DFT results

Calculations on In₃As₂P (Cmc2₁) with SOGGA yield a G_Hill of 27.03 GPa, a polycrystalline Young's modulus (Hill) of 70.57 GPa, a highest Gamma-point phonon wavenumber of the calculated cell of 319.1 cm⁻¹, a polycrystalline Poisson's ratio ν (Hill average) of 0.306, a Vickers hardness HV from an empirical formula of 4.081 GPa and a longitudinal sound velocity vl (polycrystalline) of 4.227 km/s.
With DFT (PBEsol), we obtain for Fr₂CoF₆ (Fm-3m) (remark: doubtful) a G_Hill of 6.62 GPa, a polycrystalline Young's modulus (Hill) of 17.74 GPa, an elastic stiffness constant C11 of 26.76 GPa, an elastic stiffness constant C12 of 14.17 GPa, an elastic stiffness constant C44 of 6.85 GPa and a polycrystalline Poisson's ratio ν (Hill average) of 0.339.
Calculations on Ba2AuO4 (I4/mmm) with MACE-MPA-0 (machine-learned potential) yield a G_Hill of 33.78 GPa, a polycrystalline Young's modulus (Hill) of 87.33 GPa, an elastic stiffness constant C11 of 119.6 GPa, an elastic stiffness constant C12 of 37.76 GPa, an elastic stiffness constant C13 of 43.08 GPa and an elastic stiffness constant C33 of 149.6 GPa.
Calculations on BeZnGe₂As₄ (I-4) with PET-MAD-S 1.6 (machine-learned potential) yield a G_Hill of 44.82 GPa, a polycrystalline Young's modulus (Hill) of 110.2 GPa, an elastic stiffness constant C11 of 108.9 GPa, an elastic stiffness constant C12 of 46.93 GPa, an elastic stiffness constant C13 of 46.85 GPa and an elastic stiffness constant C33 of 110.8 GPa.
Calculations on MgZr₂Ti (P4/mmm) with MACE-MPA-0 (machine-learned potential) yield a G_Hill of 34.70 GPa, a polycrystalline Young's modulus (Hill) of 90.35 GPa, an elastic stiffness constant C11 of 147.8 GPa, an elastic stiffness constant C12 of 21.42 GPa, an elastic stiffness constant C13 of 61.49 GPa and an elastic stiffness constant C33 of 99.54 GPa.
With MACE-MPA-0 (machine-learned potential), we obtain for Mn₂Rh₃Sb (P-3m1) a G_Hill of 50.46 GPa, a polycrystalline Young's modulus (Hill) of 139.1 GPa, an elastic stiffness constant C11 of 291.5 GPa, an elastic stiffness constant C12 of 153.7 GPa, an elastic stiffness constant C13 of 128.4 GPa and an elastic stiffness constant C33 of 318.0 GPa.
With DFT (LDA), we obtain for ordered Zn₀.₅Cd₀.₅SnSb₂ (I-4) a G_Hill of 23.54 GPa, a polycrystalline Young's modulus (Hill) of 60.76 GPa, a highest Gamma-point phonon wavenumber of the calculated cell of 198.2 cm⁻¹, a mixing energy relative to ZnSnSb₂ and CdSnSb₂ in the I-42d structure of 3.540 meV atom⁻¹, a polycrystalline Poisson's ratio ν (Hill average) of 0.290 and a longitudinal sound velocity vl (polycrystalline) of 3.668 km/s.
Calculations on RbSrCl₂Br (P4/mbm) with PET-OMAD-S (machine-learned potential) yield a G_Hill of 9.42 GPa, a polycrystalline Young's modulus (Hill) of 24.53 GPa, an elastic stiffness constant C11 of 29.72 GPa, an elastic stiffness constant C12 of 19.45 GPa, an elastic stiffness constant C13 of 8.50 GPa and an elastic stiffness constant C33 of 54.62 GPa.
With MACE-MPA-0 (machine-learned potential), we obtain for La4Pd3PtP2As2O4 (Fmm2) a G_Hill of 33.80 GPa, a polycrystalline Young's modulus (Hill) of 89.68 GPa, a highest Gamma-point phonon wavenumber of the calculated cell of 494.9 cm⁻¹, a mixing energy relative to La₂Pd₂PAsO₂ and La₂Pt₂PAsO₂ in the P4mm structure of -5.888 meV atom⁻¹, a polycrystalline Poisson's ratio ν (Hill average) of 0.327 and a longitudinal sound velocity vl (polycrystalline) of 4.115 km/s.
With PET-MAD-S 1.6 (machine-learned potential), we obtain for Sc₂NS (P6₃/mmc) a G_Hill of 113.0 GPa, a polycrystalline Young's modulus (Hill) of 266.0 GPa, an elastic stiffness constant C11 of 277.4 GPa, an elastic stiffness constant C12 of 61.63 GPa, an elastic stiffness constant C13 of 62.93 GPa and an elastic stiffness constant C33 of 305.8 GPa.
Calculations on Cs2MgI4 (I4/mmm) with DFT (r2SCAN) yield a G_Hill of 5.44 GPa, a polycrystalline Young's modulus (Hill) of 14.34 GPa, an elastic stiffness constant C11 of 24.46 GPa, an elastic stiffness constant C12 of 6.26 GPa, an elastic stiffness constant C13 of 7.88 GPa and an elastic stiffness constant C33 of 25.65 GPa.
With SevenNet-0 (machine-learned potential), we obtain for Sn₂SbSe₄ (Fdd2) a G_Hill of 9.43 GPa, a polycrystalline Young's modulus (Hill) of 25.52 GPa, a polycrystalline Poisson's ratio ν (Hill average) of 0.353, a longitudinal sound velocity vl (polycrystalline) of 2.778 km/s, an aggregate shear-wave velocity VS of 1.324 km/s and a θD from elastic constants of 143.1 K.
With PET-OMat-S (machine-learned potential), we obtain for Ta₄MoCr (P4/mmm) a G_Hill of 52.64 GPa, a polycrystalline Young's modulus (Hill) of 145.5 GPa, an elastic stiffness constant C11 of 322.1 GPa, an elastic stiffness constant C12 of 148.7 GPa, an elastic stiffness constant C13 of 152.2 GPa and an elastic stiffness constant C33 of 306.7 GPa.
With DFT (r2SCAN), we obtain for Al₃BAs₄ (Cm) a G_Hill of 53.69 GPa, a polycrystalline Young's modulus (Hill) of 132.9 GPa, a polycrystalline Poisson's ratio ν (Hill average) of 0.238, a Vickers hardness HV from an empirical formula of 8.107 GPa, a longitudinal sound velocity vl (polycrystalline) of 6.272 km/s and an aggregate shear-wave velocity VS of 3.678 km/s.
Calculations on ordered HgS₀.₅Se₀.₅ (I-42d) with DFT (PBEsol) yield a G_Hill of 15.02 GPa, a polycrystalline Young's modulus (Hill) of 41.35 GPa, an elastic stiffness constant C11 of 66.34 GPa, an elastic stiffness constant C12 of 50.37 GPa, an elastic stiffness constant C13 of 50.48 GPa and an elastic stiffness constant C33 of 66.10 GPa.
With DFT (PBEsol), we obtain for CaAs2 (P21/m) a G_Hill of 27.51 GPa, a polycrystalline Young's modulus (Hill) of 69.70 GPa, a polycrystalline Poisson's ratio ν (Hill average) of 0.267, a longitudinal sound velocity vl (polycrystalline) of 4.253 km/s, an aggregate shear-wave velocity VS of 2.399 km/s and a θD from elastic constants of 283.6 K.
With MACE-MPA-0 (machine-learned potential), we obtain for Ca₄Zn₂N₂BiSb (Pm) a G_Hill of 18.85 GPa, a polycrystalline Young's modulus (Hill) of 50.20 GPa, a highest Gamma-point phonon wavenumber of the calculated cell of 555.2 cm⁻¹, a mixing energy relative to Ca₂ZnNBi and Ca₂ZnNSb in the P21/m structure of 2.510 meV atom⁻¹, a polycrystalline Poisson's ratio ν (Hill average) of 0.332 and a longitudinal sound velocity vl (polycrystalline) of 3.944 km/s.
Calculations on Sc2Fe3Al (P63/mmc) with PET-OMat-S (machine-learned potential) yield a G_Hill of 56.38 GPa, a polycrystalline Young's modulus (Hill) of 140.5 GPa, an elastic stiffness constant C11 of 179.4 GPa, an elastic stiffness constant C12 of 46.51 GPa, an elastic stiffness constant C13 of 49.15 GPa and an elastic stiffness constant C33 of 181.0 GPa.
Calculations on ordered Hf₀.₅Zr₀.₅Cl₂Br₂ (P2) with PET-MAD-S 1.6+D3(BJ) (machine-learned potential) yield a G_Hill of 6.73 GPa, a polycrystalline Young's modulus (Hill) of 17.24 GPa, a highest Gamma-point phonon wavenumber of the calculated cell of 299.5 cm⁻¹, a mixing energy relative to HfCl₂Br₂ and ZrCl₂Br₂ in the P2/c structure of -0.729 meV atom⁻¹ and a polycrystalline Poisson's ratio ν (Hill average) of 0.280.
With MACE-MPA-0 (machine-learned potential), we obtain for Hf3Zr5Au8In4 (Amm2) a G_Hill of 41.24 GPa, a polycrystalline Young's modulus (Hill) of 111.5 GPa, a highest Gamma-point phonon wavenumber of the calculated cell of 186.2 cm⁻¹, a mixing energy relative to Hf₂Au₂In and Zr₂Au₂In in the P42/mnm structure of -0.968 meV atom⁻¹, a polycrystalline Poisson's ratio ν (Hill average) of 0.352 and a longitudinal sound velocity vl (polycrystalline) of 3.858 km/s.
Calculations on H₂HgNCl (Pmma) with r²SCAN+D3(BJ) yield a G_Hill of 10.32 GPa, a polycrystalline Young's modulus (Hill) of 28.35 GPa and a polycrystalline Poisson's ratio ν (Hill average) of 0.374.
With PET-OMat-S (machine-learned potential), we obtain for ordered In₀.₆Ga₀.₄As₀.₁P₀.₅Sb₀.₄ (C2) a G_Hill of 28.43 GPa, a polycrystalline Young's modulus (Hill) of 71.74 GPa, a highest Gamma-point phonon wavenumber of the calculated cell of 301.1 cm⁻¹, a mixing energy relative to In₃Ga₂As₃Sb₂ and In₃Ga₂P₃Sb₂ in the I-4m2 structure of 1.886 meV atom⁻¹, a polycrystalline Poisson's ratio ν (Hill average) of 0.262 and a Vickers hardness HV from an empirical formula of 4.292 GPa.
Calculations on YAgS₂ (P-42₁m) with SevenNet-0 (machine-learned potential) yield a G_Hill of 25.18 GPa, a polycrystalline Young's modulus (Hill) of 66.45 GPa, an elastic stiffness constant C11 of 89.98 GPa, an elastic stiffness constant C12 of 50.87 GPa, an elastic stiffness constant C13 of 46.09 GPa and an elastic stiffness constant C33 of 87.53 GPa.
With SevenNet-0 (machine-learned potential), we obtain for Cr₂GaC (R-3m) a G_Hill of 40.57 GPa, a polycrystalline Young's modulus (Hill) of 111.5 GPa, an elastic stiffness constant C11 of 188.0 GPa, an elastic stiffness constant C12 of 105.8 GPa, an elastic stiffness constant C13 of 127.5 GPa and an elastic stiffness constant C33 of 253.6 GPa.